{"compound": "HfO2: the (−111) surface of monoclinic HfO2 with 4 H added and 1 O removed, structure 9a81ba", "method": "r2SCAN meta-GGA", "energy relative to the starting structure [eV]": -2.15}